First-principles data

Task: estimate the r2SCAN+rVV10 result for PuFeCsS3 (space group P2_1/m, monoclinic).
Answer: Fe 3d partial density of states at the Fermi level per eV per Fe atom 0.47, Pu 6d partial density of states at the Fermi level per eV per Pu atom 0.041, Pu 5f partial density of states at the Fermi level per eV per Pu atom 0.11 and S 3p partial density of states at the Fermi level per eV per S atom 0.022

Q: What does r2SCAN with spin–orbit coupling give for SnCo2LaSb (space group P4/nmm, tetragonal)?
A: The magnetocrystalline anisotropy constant is -0.13 MJ/m³ and the magnetocrystalline energy is -0.080 meV per magnetic atom.

Q: What does r2SCAN+rVV10 give for RbK6O2 (space group P-1)?
A: The ΔE_hull is 46 meV atom⁻¹, the E_coh is 2.10 eV/atom, the N(E_F) is 0.23 per eV per atom, the unrenormalized Sommerfeld coefficient γ_0 is 4.86 mJ/(mol K²) and the D_calc is 1.23 g cm⁻³.

Task: estimate the DFT (r2SCAN) result for Zn2AuCa3 (space group P4/mmm, tetragonal).
Answer: gold electric field gradient (V_zz) -5.80 ×10²¹ V/m², asymmetry parameter η of the Au EFG tensor 0.00, Au NQCC (absolute value) 76.7 MHz and highest ν_NQR(Au) 38.4 MHz